## hydrogen-covered (112̄0) surface of 4H-SiC, reaction SiH2Cl2(g) + H* → SiH2Cl* + HCl(g) (exchange with a surface group; the molecule's Si atom gives one of its own H atoms to the leaving group, and takes the surface's) at a surface Si atom, in-plane supercell area of 1.07 nm²
r2SCAN+rVV10 results
remark: its k-points omit Γ, so the gap may be too wide
energy of the slab's highest occupied state with respect to vacuum prior to reaction: -5.60 eV
lowest unoccupied orbital energy of the unreacted slab on the vacuum scale: -1.64 eV
energy of the slab's highest occupied state with respect to vacuum after reaction and desorption of any gaseous byproduct: -5.94 eV
position of the reacted slab's lowest empty electronic state relative to E_vac after release of any product gas: -2.04 eV

## antipolar orthorhombic (Pbca) Hf0.5Zr0.5O2 with Si on 3.12% of the cation sites and uncompensated vacancies on 3.12% of the O sites, stress-free, one quasi-random Zr16Hf15SiO62 cell
HSE06 on r2SCAN+rVV10 geometries results
remark: not checked against measurements; an electronic state is unsure
calculated electronic band gap (counting any defect levels): 1.42 eV

## amorphous indium-gallium oxide (1:2 In:Ga), O atom (bonded to 1 In and 2 Ga at 1.84 to 2.17 Å), quenched structure 6, no defects
LAK on r2SCAN geometries results
remark: such values missed their lab check; a learned potential made the glass
¹⁷O NMR quadrupolar coupling parameter C_Q: -5.22 MHz

## N out-diffusion at the stepped Mo(321) surface, most weakly bound atom of a 10.8 atoms/nm² N adlayer (6 per cell), the rest remaining adsorbed, from its most stable site at a depth of 2.15–4.3 Å to its most stable subsurface site within 2.15 Å of the surface
BEEF-vdW + harmonic transition-state theory on rescaled rev-vdW-DF2 geometries and vibrations results
remark: not checked against measurements; a whole plane shifted sideways, so it may depend on the slab's size
log₁₀[k(200 °C)/s⁻¹]: 0.0
log₁₀[k(300 °C)/s⁻¹]: 2.2
log₁₀[k(400 °C)/s⁻¹]: 3.8

## initially bare Cu2O(111), after replacing 4.8 O per nm² by 2 Cl each, 1.24 nm² cell
HSE06//r2SCAN+rVV10 results
remark: a rebuilt layer, which a real surface needn't reach
energy of the highest occupied electronic state in the slab's upper half, with the vacuum level at zero: -6.73 eV
E_LUMO − E_vac for the upper half of the slab: -4.23 eV

## intermetallic Ru₂Al₃ in I4/mmm, #139, Sb diffusing by the vacancy mechanism, on the Al sublattice, in a pair with one Al vacancy
optB86b-vdW on r2SCAN geometries results
remark: the same calculation in r2SCAN missed its lab check; an upper bound
activation energy for diffusion with a frozen-in vacancy concentration: 0.90 eV

## gaseous MoCl5(py)⁻, triplet, anion of: pentachloro(pyridine)molybdenum
PBE0-D3(BJ)//ωB97X-D3(BJ) results
remark: the singlet is spin-contaminated, so the true gap is probably about twice this
singlet–triplet splitting ΔE_ST (singlet minus triplet, no ZPE): 0.36 eV

## CuCl(110), reaction Cu(PMe3)* + Cl* → Cu vacancy + CuCl(PMe3)(g) at a top Cu atom (originally bonded to 3 Cl), 1.60 nm² cell
ωB97M-V//r2SCAN+rVV10 results
remark: not checked against measurements; the whole slab distorted, so it may not be the real surface
etch product desorption energy: 1.96 eV

## Ir (iridium) in Fm3̄m, #225, [11̄2] step on the (110) surface, no reconstruction, monolayer-high, from the (11 9 1̄) vicinal surface with 11.1 Å wide terraces
LDA on rescaled PBEsol geometries results
remark: rough, as it depends on the slab's thickness; such dipoles came out smaller than the few measured ones
step-edge dipole p_step per unit cell along the step (positive if the work function drops): 0.010 D

## Ru (elemental ruthenium) in P6₃/mmc, #194, randomly distributed substitutional Mg on Ru sites, defect-to-lattice-site ratio 6.2:100
DFT-PBEsol results
r.m.s. atomic displacement √⟨u²⟩ relative to the lattice sites: 0.05 Å
largest principal lattice strain in any cell vs. the perfect crystal at the same volume (±2 points): 0.4 %

## ferroelectric orthorhombic hafnium(IV) oxide, substitutional Mg on the Hf site next to substitutional F on the O site, charge 0, spin 1/2, on the O site with 3 Hf at a mean 2.10 Å, about C1 symmetry, nucleus: O with 1 Mg at 2.10 Å and 2 Hf at 2.24 to 2.27 Å, with the most spin
r2SCAN on HSE06 geometries results
remark: this charge is never the stable one; the electron may be partly the host's own
oxygen-17 quadrupole coupling constant (QCC): -12.9 MHz
∫(ρ↑ − ρ↓) dV over the atom's Voronoi cell: 0.765 electrons

## polar o-HfO₂ co-doped on the cation sublattice with Sc (6.25%) and Mo (3.12%), 0 GPa, one Hf₂₉Sc₂MoO₆₄ quasirandom supercell, lowest of the unconstrained ferroelectric switching paths found, 32 formula units
r2SCAN+rVV10 results
V_TS per cation: 32.74 Å³
calculated electronic band gap (at the transition state): 2.11 eV

## amorphous In-Ga-Zn oxide (In:Ga:Zn = 4:2:3), O atom (bonded to 2 In and 1 Ga; 3.45 Å from the defect) at an O vacancy with one H 2.8 Å away (charge -1; as H on metal; the missing O was bonded to 3 In; the metals nearest to the vacant site are In at 1.9 Å, In at 2.0 Å, In at 2.5 Å, In at 3.1 Å and In at 3.2 Å)
LAK on r2SCAN geometries results
remark: such values missed their lab check; a learned potential made the glass; metals trap two of the electrons, and in HSE06 such forms are almost never as stable as charge +1
¹⁷O NMR quadrupolar coupling parameter C_Q: 4.77 MHz

## hexagonal boron nitride, B-on-N antisite next to a B-on-N antisite, at the measured lattice, charge -1, spin 1/2, about Cs symmetry, nucleus: B with 2 N at 1.43 to 1.44 Å and 1 B at 1.60 Å, 1.6 Å from the atom with the most spin, mean of 2 alike
DFT-HSE06 results
remark: in a test radical the isotropic part was over 25% off the all-electron value
a_iso(¹¹B): 13.6 MHz
¹¹B anisotropic hyperfine constant b (A∥ = a + 2b): 5.27 MHz

## SiHCl3 adsorbed on Ru/Si-terminated CsCl-type RuSi(110) precovered with 12.3 O per nm², 0.97 nm² cell
rev-vdW-DF2 results
remark: this method missed its lab check on clean surfaces; the surface itself rearranges; the layer rearranges into a lower form than its reference; the layer has a lower arrangement that the search missed; the search may have missed a lower arrangement of the layer; may include a further rebuilding of the surface
adsorption energy, with more negative values meaning stronger binding: -0.43 eV

## pristine (0001) facet of alpha-Al₂O₃, band of the antisymmetric deformation of CH3 bonded to Si (mixed with the umbrella of CH3 bonded to N; antisymmetric deformation of CH3 bonded to N; 5 modes per cell) at the reacting site after the step SiMe2(NMe2)2 → SiMe2(NMe2)* + NMe2*, in-plane cell area of 1.4 nm²
r2SCAN+rVV10 results
remark: other bonds also changed, which the equation doesn't show; the product may have lower forms
relative contribution of the named vibration to the band: 63 %

## reaction Ni(tmeda)Cl2* → Ni(CH3N(CH3)CH2CHN(CH3)CH3)Cl2* + H* on Al-terminated NiAl(100), tmeda: tetramethylethylenediamine
harmonic transition-state theory on rev-vdW-DF2 results
remark: this method missed its lab check on barriers; the barrier may be far too high, as the path may not begin at the reactant's lowest pose; it probably has a faster way to split
log10(k_f/s⁻¹) at 200 °C: 0.7
log10(k_f/s⁻¹) at 300 °C: 3.2
log10(k_f/s⁻¹) at 400 °C: 4.9
lg(k_rev/s⁻¹) at 300 °C, site-normalised, unit coverages: -1.1
log10 of the reactive sticking probability at 300 °C: 0.0

## GeAsSe in Pnna, #52, Ru in an interstitial position
DD-RSH-CAM results
remark: a lower state may be missing; the guest may have taken a host atom's site; less sure for a partly filled d or f shell; a charge may not be stable; this method missed its lab check
(2-/3-) charge transition level below the CBM: 0.07 eV

## (Zn, Mo)-codoped t-ZrO₂ (P42/nmc) with dopants on 3.12% and 3.12% of cation sites, respectively, unstressed, disorder represented by a single Zr₃₀ZnMoO₆₄ quasirandom cell
DFT-r2SCAN results
remark: the same calculation in r2SCAN+rVV10 missed its lab check
energy above the polar orthorhombic phase (Pca2_1): 8.5 meV per formula unit

## acetylacetone (enol) adsorbed on bare monoclinic ZrO2(001), non-dissociative adsorption, θ = 0.93 nm⁻²
r2SCAN+rVV10 results
remark: the surface is metastable, as it has a lower form; at best metastable, as a reacted form is lower in r2SCAN+rVV10; a bond of the surface opens
shortest bond from adsorbate O to surface Zr: 2.20 Å
shortest bond from adsorbate C to surface O: 1.37 Å

## reaction SiH3CH3* → CH3* + SiH3* on Si-terminated MnP-type RhSi(011) (axes b < a < c) precovered with 10.1 F per nm², in-plane cell area 1.58 nm²
r2SCAN+rVV10//rev-vdW-DF2 results
remark: the same calculation in rev-vdW-DF2 missed its lab check on clean surfaces' barriers; the layer has a lower arrangement that the search missed; the saddle has no imaginary mode on a rigid slab; the surface itself rearranges; counts from the reactant's rearranged layer; the top may be too high, as its layer is in a higher form than the reactant's; may include a further rebuilding of the surface
E_TS − E(gas-phase reactant): 0.95 eV

## amorphous In-Ga oxide (In:Ga = 2:1), O atom (neighbours Ga at 1.84 Å (which has 4 O), In at 2.18 Å (6 O), In at 2.20 Å (5 O); 2.19 Å from the defect) at an O vacancy (charge +2; the missing O was bonded to 2 In and 1 Ga; nearest metals In at 2.0 Å, In at 2.1 Å, Ga at 2.4 Å, In at 2.9 Å and Ga at 3.4 Å)
HSE06 ΔSCF on r2SCAN geometries results
remark: not checked against measurements; a learned potential made the glass; includes a lasting rearrangement of the glass; without the cell's charged background, about 0.2 eV higher per unit of positive charge
ΔBE(O 1s) relative to the O mean in the defect-free film: 0.23 eV

## Si–C bond cleavage by HF in the low-k organosilicate cluster model Si(CH₃)(OH)₂-CH₃ in aqueous solution, dissociative (D) path, alternative to the lowest located, +3 explicit H2O, 1 M etchant
LC-ωPBE-D3(BJ)/SMD//B3LYP-D4 results
remark: this method missed its lab check; rough, as a constrained structure stands in for a saddle
overall free-energy barrier ΔG‡ (25 °C, largest climb from the reactants or any earlier minimum): 168.8 kJ/mol

## amorphous gallium-zinc oxide (1:1 Ga:Zn), O atom (neighbours Ga at 1.80 Å (which has 4 O), Zn at 1.95 Å (4 O), Zn at 1.98 Å (4 O); 3.4 Å from the defect) at an O vacancy (charge 0; the missing O was bonded to 2 Ga and 1 Zn; nearest metals Ga at 1.5 Å, Ga at 1.7 Å, Zn at 2.5 Å, Ga at 3.5 Å and Ga at 3.8 Å), spectral broadening 1 eV, measured ZnO peak used as the energy calibration standard
LAK with a full core hole on r2SCAN geometries results
remark: not checked against measurements; a learned potential made the glass
σ_peak (O K-edge absorption, 1st of 4 peaks): 0.97 Mb
maximum cross-section σ_max of O K-edge absorption peak 2 of 4: 0.75 Mb
O K-edge absorption cross section at the 3rd of 4 peaks: 0.46 Mb
peak absorption cross section σ_peak at the oxygen K edge (4th peak out of 4): 0.42 Mb

## amorphous indium-zinc oxide (1:2 In:Zn), O atom (bonded to 2 In and 2 Zn; 3.64 Å from the defect) at interstitial H (charge +1; as a hydroxyl; nearest metals In at 2.5 Å, In at 2.5 Å, In at 2.6 Å, In at 2.7 Å and In at 3.5 Å)
LAK on r2SCAN geometries results
remark: such values missed their lab check; a learned potential made the glass; includes a lasting rearrangement of the glass
¹⁷O NMR quadrupolar coupling parameter C_Q: 1.83 MHz

## TiN(111) with a full NH adlayer extending the nitrogen sublattice, surface N atom (bonded to 2 Ti; accepting an H bond from O; level with the adsorbate-free surface's top heavy atom) beside reacted O3 (split into HO2 (with H from the slab, on Ti) and O (on Ti)), adsorbed at a surface density of 1.08 × 10¹⁴ per cm²
PBEsol ΔSCF on r2SCAN+rVV10 geometries results
remark: its lab check passed, but had no case like this; an idealized termination; other products may be lower
N 1s core-level binding energy (CLBE, Fermi-level reference, aligned to one measured peak): 395.57 eV
N 1s binding energy shift relative to the substrate peak: -1.86 eV

## α-cristobalite SiO₂(101) surface with 4.9 single silanol groups per nm², band of the bend of CH bonded to two C and Ru (the lower in wavenumber of 2 such; one mode per cell) at the reacting site after the step O-H* + Ru(EtCp)(dmpd) → O-Ru(dmpd)* + EtCpH (dmpd = 2,4-dimethylpentadienyl), in-plane cell area of 1.6 nm²
DFT-PBEsol results
remark: such values missed their lab check in r2SCAN+rVV10; the product may have lower forms
ν̃_harm: 898 1/cm

## amorphous In-Ga-Zn oxide (In:Ga:Zn = 3:2:1), Zn atom (bonded to 5 O; 3.80 Å from the defect) at an O vacancy with one H 2.8 Å away (charge -1; as H on metal; the missing O was bonded to 4 In; the metals nearest to the vacant site are In at 1.7 Å, In at 2.0 Å, In at 2.2 Å, In at 2.4 Å and Ga at 3.4 Å)
DFT-r2SCAN results
remark: such values missed their lab check; a learned potential made the glass; it may ionize in a larger cell; metals trap two of the electrons, and in HSE06 such forms are almost never as stable as charge +1
QCC C_Q for Zn-67: 16.0 MHz
EFG asymmetry parameter η: 0.62

## the reaction ScBr3* → ScBr2* + Br* on Al/Sc-terminated Al3Sc(111) precovered with 10.3 Sc per nm², 1.16 nm² cell
harmonic transition-state theory on r2SCAN+rVV10//rev-vdW-DF2 results
remark: the same calculation in rev-vdW-DF2 missed its lab check on clean surfaces' barriers; may be too fast, as any rise to the separated fragments isn't counted
log10 of the reactive sticking probability at 300 °C: 0.0

## InAlP2 in P-4m2, Hf on Al's site
r2SCAN with HSE06 band edges results
remark: a further charge may be stable; this method missed its lab check
maximum stable charge state: 1 e
minimum stable charge state: 0.00 e

## Si(100)-(2×1), with one H on each dimer atom, band of the bend of CH bonded to two C (mixed with the C-O stretch of O bonded to C and Ir; the higher in wavenumber of 2 such; 2 modes per cell) at the reacting site after the step Si-H* + Ir(acac)3 → Si-Ir(acac)2* + Hacac, 1.2 nm² cell
r2SCAN+rVV10 results
remark: the product may have lower forms
relative contribution of the named vibration to the band: 60 %

## (111)Si/Si₃N₄ structure, N atom (bonded to 1 H at 1.04 Å and 3 Si at 1.79 to 1.90 Å; 5.2 Å from the defect's centre; 1.6 Å into the amorphous Si3N4 from the interface) at an N vacancy (charge +1; 1.2 Å into the amorphous Si3N4 from the interface) in a stack
r2SCAN ΔSCF on HSE06 geometries results
remark: atoms' shifts narrowly missed their lab check; one small model of the interface; atoms move off their sites
N 1s binding energy shift relative to the average inside the defect-free amorphous Si₃N₄: 2.13 eV